Simulation summary

crystal & case & method & remark & binding energy E_b of the iridium 4f7/2 level with respect to the Fermi energy after calibration to one experimental line [eV] & binding energy offset of the iridium 4f7/2 photoemission peak from the substrate's own peak [eV] & initial-state contribution to the Ir 4f7/2 core-level shift relative to the substrate peak [eV] & Ir 4f7/2 core-level shift from the substrate line (final-state part only) [eV] \\
\hline
O-covered Ir(111) (0.25 ML, fcc sites, 2×2) & surface Ir atom (bonded to 9 Ir, and to Cl of the adsorbate; 1.2 Å below the adsorbate-free surface's top heavy atom) beside intact adsorbed AlCl3, coverage 0.98 per nm² & r²SCAN ΔSCF on r²SCAN+rVV10 geometries & its lab check passed, but had no case like this & 60.44 & -0.37 & -0.42 & 0.05 \\